DFT (r2SCAN) gives S substituting for P (next to 3 Ta and 3 W) in TaWMoP3 in P3m1 (1 in 12) a unit-cell edge length a of 3.256 Å, a c-axis length of 9.701 Å, a ⟨d_NN⟩ (dopant site, 6-fold coordination) of 2.497 Å and a volumetric strain based on volume per atom of -0.100 %. DFT (PBEsol) gives Fe3Co2Ni in P2/m a unit-cell edge length a of 3.767 Å, a length of lattice vector b of 3.068 Å, a c-axis length of 5.967 Å, a D_calc of 8.726 g/cc, an average distance from each atom to its closest neighbor of 2.420 Å and an average distance from Ni to its 12 nearest neighbors of 2.506 Å.